Computed values

cesium silver niobium sulfide (Cs2AgNbS4) (Fddd, no. 70), (010)-oriented surface, film 14.1 angstroms in thickness by DFT-LDA (remark: doubtful: it includes the strain energy of another functional's geometry) -> surface energy 0.24 J/m2
Al3As3In2P2(100) surface (C2, no. 5), film 9.1 angstroms in thickness by PET-OMAD-S (machine-learned potential) -> surface energy 0.96 J/m2